Simulation summary

crystal, case, method, remark, result
bare W(110), "reaction [C4H9S]* + TaCl5 → Cl* + [C4H9S]TaCl4 at a full inhibitor layer of butanethiol (bound by BuSH → C4H9S* + ½ H2; 6.1 per nm²), less one molecule per cell,, 1.48 nm² cell, gas at 10 Pa", transition-state theory on rev-vdW-DF2//r2SCAN+rVV10, "not checked against measurements; from a constrained structure, not a true saddle; other bonds change too; the adsorbed precursor is ionized, so this holds only at about one per cell; the reference layer relaxed to a lower form; the top may be a constrained point on the way into the layer; with estimated vibrations", "log10 of the net turnover frequency in s⁻¹ at 250 °C, neglecting competing reactions -5.4; log10 of the net turnover frequency in s⁻¹ at 400 °C, neglecting competing reactions -4.3; log10 of the net turnover frequency in s⁻¹ at 550 °C, neglecting competing reactions -3.6"
amorphous HfO2 surface with an OH density of 6.7 nm⁻², "tetrakis(dimethylamido)hafnium adsorbed on a full inhibitor layer of pinacolborane (bound by HBpin + H* → BC6H12O2* + H2; 3.3 per nm²), less one molecule per cell,, 1.19 nm² periodic slab model", optB88-vdW//r2SCAN+rVV10, not checked against measurements; one patch of a glass that a learned potential made, molecular adsorption energy (negative if bound) -1.30 eV
bare copper(111), "reaction [C4H3S]* + Ru(tmm)(CO)3 → [C4H3S]Ru(tmm)(CO)2* + CO (Ru(tmm)(CO)3 = tricarbonyl(trimethylenemethane)ruthenium) at a full inhibitor layer of thiophene (bound by thiophene → C4H3S* + ½ H2; 4.7 per nm²), 1.48 nm² surface unit cell, gas-phase pressure of 10 Pa", transition-state theory on optB88-vdW//r2SCAN+rVV10, "not checked against measurements; a higher saddle may lie on the way; from a constrained structure, not a true saddle; other bonds change too; the constraint may raise the top; with estimated vibrations", "log10 of the net turnover frequency in s⁻¹ at 150 °C, neglecting competing reactions -21.4; log10 of the net turnover frequency in s⁻¹ at 250 °C, neglecting competing reactions -17.6; log10 of the net turnover frequency in s⁻¹ at 350 °C, neglecting competing reactions -14.9"
bare ruthenium(0001), "reaction Si(OH)(OtBu)3 → C12H27O4Si* + H* (by O-H scission; Si(OH)(OtBu)3 = tris(tert-butoxy)(hydroxy)silane) at a full inhibitor layer of aniline (bound by aniline → C6H6N* + ½ H2; 1.9 per nm²), less one molecule per cell,, 1.57 nm² surface unit cell, gas-phase pressure of 10 Pa", transition-state theory on rev-vdW-DF2//r2SCAN+rVV10, not checked against measurements; an unconfirmed saddle; other bonds change too; with estimated vibrations, common logarithm of the rate coefficient for the reverse process (per second) at 250 °C 12.0
"TiN(111), with a full layer of NH in the places of the next N", "(cyclopentadienyl)tris(dimethylamido)hafnium adsorbed, 0.93 nm² cell", rev-vdW-DF2//r2SCAN+rVV10, not checked against measurements, molecular adsorption energy (negative if bound) -0.79 eV
amorphous SiO2 slab terminated by 4.1 F per nm², "MoOCl4 adsorbed, 1.45 nm² periodic slab model", transition-state theory on HSE06-D3(BJ)//r2SCAN+rVV10, not checked against measurements; one patch of a glass that a learned potential made; the slab has a lower form, k_B T² d ln k_des/dT for molecular desorption at 250 °C 0.77 eV; common logarithm of k_des in s⁻¹ for the molecularly adsorbed species leaving intact at 150 °C 7.8; common logarithm of k_des in s⁻¹ for the molecularly adsorbed species leaving intact at 250 °C 9.5; common logarithm of k_des in s⁻¹ for the molecularly adsorbed species leaving intact at 350 °C 10.7; common logarithm of k_des in s⁻¹ for the molecularly adsorbed species leaving intact at 450 °C 11.5